Simulation summary

At the DFT-HSE06 level, W on Hf's site next to Y on Hf's site in monoclinic HfO2 in P21/c (charge -1, spin 1, about C1 symmetry, nucleus: Hf with 7 O at 2.04 to 2.23 Å, 3.4 Å from the atom with the most spin) (remark: hardly checked against measurements for such a metal; the isotropic part lacks core polarization) shows a ¹⁷⁷Hf Fermi contact hyperfine interaction of 5.17 MHz and a ¹⁷⁷Hf anisotropic hyperfine parameter b (A∥ = a + 2b) of 0.18 MHz.